{"compound": "Ag2Zn3O4", "space_group": "P1", "method": "r2SCAN", "volume [Å³/atom]": 13.4}
{"compound": "L12 CoNi3", "space_group": "Pm-3m", "method": "r2SCAN", "volume [Å³/atom]": 10.7}
{"compound": "Ag4ZnS3", "space_group": "Pca21", "method": "r2SCAN", "volume [Å³/atom]": 20.1}
{"compound": "tetragonal La2Mg2Te5", "space_group": "P42/nmc", "method": "r2SCAN", "volume [Å³/atom]": 35.2}